DFT results

SiGe7 [Pmm2] by r²SCAN => average volume per atom 22.5 A^3/atom
Li4GaH4 [I4/m] by GGA-PBEsol => crystallographic density D_x 1.937 g/cm3, avg. NN distance r_NN 1.962 Å, a-axis length 6.750 Å, lattice parameter c 3.821 Å, mean Ga-site bond distance (CN = 4) 2.334 Å
CrS2 [P-3m1] by rev-vdW-DF2 => average volume per atom 16.7 A^3/atom
RuSi2 [Fm-3m] by AM05 (remark: without LO-TO splitting) => highest-frequency Γ mode without LO–TO splitting 273 cm^-1